| crystal | symmetry | case | functional | remark | result |
|---|---|---|---|---|---|
| Sn4AuPt2 | - | (0001)-oriented film, about 9 Å thick (on the ordered crystal's own axes) | HSE06 | - | density of states within about 0.2 eV of the Fermi energy 0.497 states/eV per atom |
| Rh2YB2C | - | (100)-oriented film, about 8 Å thick, with Ir for the outermost Rh | HSE06 | - | density of states within about 0.2 eV of the Fermi energy 0.230 states/eV per atom |
| Ge9C | Imm2, no. 44 | - | HSE06 | - | density of states within about 0.2 eV of the Fermi energy 0.020 states/eV per atom |
| BiZnCu | Cmcm, no. 63 | - | r²SCAN+D3(BJ) | - | density of states within about 0.2 eV of the Fermi energy 0.260 states/eV per atom |
| ScCo6Ge6 | P6/mmm | (10-11) surface, 7.5 Å film | HISS | - | density of states within about 0.2 eV of the Fermi energy 0.376 states/eV per atom |
| NiMnCaP2(100) | I-4m2, no. 119 | 3.8 Å film | rMS-RPBEl | - | density of states within about 0.2 eV of the Fermi energy 0.512 states/eV per atom; degree of spin polarisation around EF -36.39 %; largest local spin magnetic moment μ_spin 3.207 μB |
| IrRu(11-20) | P-6m2, no. 187 | 5.4 Å film | r2SCAN | - | density of states within about 0.2 eV of the Fermi energy 1.346 states/eV per atom |
| Nb5Se2 | I4/mmm, no. 139 | nanosheet, 2 layers | rVV10 | - | density of states within about 0.2 eV of the Fermi energy 0.814 states/eV per atom |
| Cu4Ni3(100) | C2/m, no. 12 | 5.4 Å film | PBEsol+SOC | - | density of states within about 0.2 eV of the Fermi energy 1.173 states/eV per atom; largest local spin magnetic moment μ_spin 0.373 μB; largest magnitude of the atomic orbital moment μL 0.076 μB |
| Hf2PdGe2 | P4/mbm | (100) surface, 9.8 Å film | r2SCAN | - | density of states within about 0.2 eV of the Fermi energy 0.554 states/eV per atom |
| AlCu4Sc5 | P4/mmm, no. 123 | - | HSE06 | - | density of states within about 0.2 eV of the Fermi energy 0.521 states/eV per atom |
| IrMnTi4 | - | (110)-oriented film, about 8 Å thick | PBEsol | - | density of states within about 0.2 eV of the Fermi energy 0.966 states/eV per atom; largest local spin magnetic moment μ_spin 0.000 μB |
| In2Zr | - | (001)-oriented film, about 14 Å thick | PBEsol | - | density of states within about 0.2 eV of the Fermi energy 0.402 states/eV per atom |
| ZnRhSr2(11-20) | R3m, no. 160 | 6.5 Å film | HSE06 | doubtful | density of states within about 0.2 eV of the Fermi energy 0.525 states/eV per atom |
| SnZrHf(100) | P4/nmm, no. 129 | 4.1 Å film | N12 | - | density of states within about 0.2 eV of the Fermi energy 1.402 states/eV per atom |
| Ga3NAsSb | Imm2 | - | LDA | - | density of states within about 0.2 eV of the Fermi energy 0.192 states/eV per atom |